hexagonal lanthanum sesquioxide, defect pair of a H interstitial defect and N incorporated on the O sublattice (H_i–N_O), charge +1, spin 1/2, on the O site with 6 La at a mean 2.73 Å, about C1 symmetry, nucleus: La with 6 O at 2.27 to 2.69 Å, 1 H at 2.52 Å and 1 N at 2.92 Å, 2.92 Å from the atom with the most spin by PBEsol on HSE06 geometries (remark: this charge is never the stable one; another electronic state than HSE06's; the isotropic part lacks core polarization) → ¹³⁹La isotropic hyperfine coupling constant -9.83 MHz, anisotropic HF constant b of ¹³⁹La (defined by A∥ = a + 2b) 4.29 MHz